DFT results

Compound  Symmetry  System  Theory  Density of states within about 0.4 eV of the Fermi energy [states/eV per atom]
Cu3SbS4  Pmn2_1, no. 31  substitutional Si on the Sb site, 1 in 4  r2SCAN+SOC  0.309